formula; symmetry; functional; mean surface energy of the equilibrium shape [J/m²]; share of the equilibrium shape on its main form of face [%]; flatness of the equilibrium shape; elongation of the equilibrium shape; sphericity of the equilibrium shape; formation energy of a 5 nm particle [eV per atom]
Y2Zr3Ge4; Pnma; r2SCAN; 1.49; 21; 1.07; 1.05; 0.96; -0.729